Computed values

WC run on NbZnLaBaO6 [P1] (remark: doubtful: it includes the strain energy of another functional's geometry) finished: enthalpy of formation = -2.89 eV/atom
r2SCAN meta-GGA run on CoCuRu [Pmm2] finished: enthalpy of formation = 0.21 eV/atom
r2SCAN meta-GGA run on SnCd3Se2Te2 [P4mm] finished: enthalpy of formation = -0.46 eV/atom
r2SCAN meta-GGA run on Li5PO5 [C2/m] finished: enthalpy of formation = -2.20 eV/atom
rev-vdW-DF2 run on Sn3Pt2S7Se3 [P3m1] finished: enthalpy of formation = -0.44 eV/atom
r2SCAN meta-GGA run on ZnAu2Ti [P4/mmm] finished: enthalpy of formation = -0.38 eV/atom
vdW-DF3-opt2 run on PtTiHfS6 [P3m1] finished: enthalpy of formation = -1.24 eV/atom
RPA@r2SCAN run on WAl3 [I4/mmm] finished: enthalpy of formation = -0.11 eV/atom
PET-MAD-S 1.6 (machine-learned potential) run on Al2SnGeP4 [Amm2], Amm2 site ordering, fraction of unlike pairs = 100% finished: enthalpy of formation = -0.23 eV/atom
DFT-LDA run on CdPbSe2 [Pmmn] finished: enthalpy of formation = -0.41 eV/atom
PET-MAD-S 1.6 (machine-learned potential) run on NaTaF6 [P42/mcm] finished: enthalpy of formation = -3.48 eV/atom
DFT-LDA run on CuFeSb [P4/nmm] (remark: doubtful: it includes the strain energy of another functional's geometry) finished: enthalpy of formation = 0.10 eV/atom
optPBE-vdW run on Pd9FeTi2 [P4/mmm] (remark: doubtful: it includes the strain energy of another functional's geometry) finished: enthalpy of formation = -0.43 eV/atom
RPA@PBEsol run on CoRhMnGe [F-43m] (remark: doubtful: it includes the strain energy of another functional's geometry) finished: enthalpy of formation = -0.37 eV/atom
DFT (PBEsol) run on W2GePt3 [Cm] finished: enthalpy of formation = -0.13 eV/atom
mBEEF run on CuNi2Se6 [C2/m] (remark: doubtful: it includes the strain energy of another functional's geometry) finished: enthalpy of formation = -0.09 eV/atom
r2SCAN meta-GGA run on BiBa2SbO2Te3 [Cm] finished: enthalpy of formation = -1.57 eV/atom
r2SCAN meta-GGA run on LaCaPS [R-3m] finished: enthalpy of formation = -1.86 eV/atom
DFT-LDA run on TiNbGaC [Pm] (remark: doubtful: it includes the strain energy of another functional's geometry) finished: enthalpy of formation = -0.73 eV/atom
DFT-LDA run on ZnIr3Mo2 [P4/mmm] (remark: doubtful: it includes the strain energy of another functional's geometry) finished: enthalpy of formation = -0.31 eV/atom
r2SCAN-L run on In3Sc5 [Cmmm] (remark: doubtful: it includes the strain energy of another functional's geometry) finished: enthalpy of formation = -0.35 eV/atom
r2SCAN meta-GGA run on Au3Ge [Pmmn] finished: enthalpy of formation = 0.12 eV/atom
HSE06 hybrid DFT run on Ca2MgCo2 [Immm] (remark: doubtful: the run may have ended in a false, metastable or unconverged electronic or spin state) finished: enthalpy of formation = 0.10 eV/atom
PET-OMat-S (machine-learned potential) run on AlNi5Fe [P4/mmm] (remark: not the ground state) finished: enthalpy of formation = -0.07 eV/atom
DFT (PBEsol) run on ScNiZnAl [F-43m] finished: enthalpy of formation = -0.50 eV/atom
DFT-LDA run on ordered Sn1.5Si0.5Pb [P3m1] (remark: doubtful: it includes the strain energy of another functional's geometry) finished: enthalpy of formation = 0.22 eV/atom
PET-OMat-S (machine-learned potential) run on LiBaSbICl5 [P1] finished: enthalpy of formation = -1.70 eV/atom
SCAN run on ReMoTe4 [P21/m] (remark: doubtful: it includes the strain energy of another functional's geometry) finished: enthalpy of formation = -0.10 eV/atom
HSE06+D3(BJ) run on C4Se6 [P21/c] (remark: doubtful: it includes the strain energy of another functional's geometry) finished: enthalpy of formation = 0.63 eV/atom
vdW-DF3-opt1 run on Bi2TiHf3As2 [P-3m1], P-3m1 site ordering, fraction of unlike pairs = 0% (remark: doubtful: it includes the strain energy of another functional's geometry) finished: enthalpy of formation = -0.66 eV/atom
DFT (PBEsol) run on Ga4Bi3Sb [I4mm] finished: enthalpy of formation = 0.04 eV/atom
r2SCAN+rVV10 run on WNbS4 [P2/m] finished: enthalpy of formation = -0.95 eV/atom